* rhombohedral Sn3MnNa2O8 [R3m, rhombohedral]: r²SCAN, with HSE06's ε∞ highest longitudinal piezoelectric g constant 136.4 mV m/N, maximum thickness-mode coupling k_t² for longitudinal bulk acoustic waves 5.5 %, max. thickness-shear k² 5.5 %, maximum energy harvesting figure of merit e31,f²/ε 5.8 GPa